formula; space group; method; heat of formation [eV per atom]; experimental value
SbBrCl2F6; P-1; r²SCAN+D4; -1.67; -
CaC2-type strontium acetylide; -; PBE; 0.02; formation enthalpy -0.29 eV/atom (tetragonal)
SnEu2Sb2H2; P-4m2; PBE; -0.53; -
GaLiRb2F6; P-6m2; r2SCAN; -3.02; -
Rh7Y4Ge6; C2/m; r2SCAN; -0.94; -
Ba2MnReO6; R-3m; PBE+U; -2.52; -
MnCuRbTe2; I-4m2; r²SCAN+rVV10; -0.73; -
AlNaCs2Sb2; Ibam; PBE; -0.49; -
Zn3Mg14Ba2; R-3m; r2SCAN; -0.11; -
caesium lead chloride (CsPbCl3); P2_13; r²SCAN+rVV10; -1.77; -
NiFeGe; Pnma; r2SCAN; -0.11; -
FeVO4; I-4; PBE+U; -2.10; FeVO4 (P-1): formation enthalpy -277.72 kcal/mol (298 K)
Co2Cs2O5; R-3m; HSE06; -1.14; -
Sn2C8(P2O7); P1; r²SCAN+rVV10; -1.18; -
Cu2YNaO4; Cmmm; r²SCAN+rVV10; -1.93; -
RuFeSr2O6; P4/mmm; r2SCAN; -2.18; -